Simulation summary

We ran PBEsol on InGaSb₂N₄ (#82) and found that its DOS near EF (about ±0.2 eV) is 0.371 states/eV per atom.

When rutile-type OsO₂ is calculated with PBEsol, the elastic stiffness coefficient c33 is 690.8 GPa, the elastic stiffness coefficient c44 is 103.2 GPa and the νH is 0.363.